Simulation summary

TaNbW in Fmm2, #42, neutral tantalum vacancy (VTa) by DFT-r2SCAN -> formation energy of a vacancy of the most electropositive element 3.51 eV, net magnetic moment of the vacancy supercell relative to the pristine supercell 0.00 Bohr magnetons